Calculated properties

formula & space group & theory & average Bader volume of C [Å^3] & average Bader volume of H [Å^3] & average Bader volume of O [Å^3] & average Bader volume of N [Å^3] & average Bader volume of S [Å^3] \\
\hline
C15H14N2OS & P-1 & r2SCAN+rVV10 & 10.5 & 6.3 & 17.2 & 11.6 & 31.6 \\